Q: What does DFT (r2SCAN) give for S-doped SiGe (F-43m, 3.7×10²⁰ cm⁻³, 1.56% of Ge sites substituted) (ordered alloy, periodic array of neutral dopants, at the undoped r2SCAN lattice, a competing form, site symmetry 3m) (remark: not checked against measurements)?
A: The total-energy difference from the preferred dopant configuration with site point group -43m is 0.01 eV, the ⟨d_NN⟩ around S is 2.484 Å, the length of the shortest bond to sulfur is 2.351 Å, the longest S nearest-neighbor bond length is 2.885 Å, the distance of S from the ideal lattice position is 0.27 Å and the mag. moment/dopant is 0.63 μB.